{"formula": "B1 Pt32", "sg": "Pm3̄m", "case": "no spin", "xc": "r²SCAN", "formation energy from the elements [eV atom⁻¹]": -0.01}
{"formula": "Sr15Ta15BO45", "sg": "C2/m", "case": "no spin", "xc": "r²SCAN", "formation energy from the elements [eV atom⁻¹]": -3.05}
{"formula": "potassium ditungstate", "sg": "P2₁/c", "xc": "r²SCAN", "formation energy from the elements [eV atom⁻¹]": -2.40}
{"formula": "Ag1 As3 Ge12 Si16", "sg": "P1", "xc": "r²SCAN", "formation energy from the elements [eV atom⁻¹]": 0.06}
{"formula": "Ba7 Ni1 O32 W8", "sg": "P1", "xc": "B3LYP", "formation energy from the elements [eV atom⁻¹]": -2.78}
{"formula": "As1 Ca1 Pd2", "sg": "Pnma", "xc": "GGA-PBEsol", "formation energy from the elements [eV atom⁻¹]": -0.83}
{"formula": "SrPtIn4", "sg": "Cmcm", "xc": "r²SCAN+rVV10", "formation energy from the elements [eV atom⁻¹]": -0.61}
{"formula": "As1 N3 Th3", "sg": "R3m", "xc": "r²SCAN", "formation energy from the elements [eV atom⁻¹]": -1.82}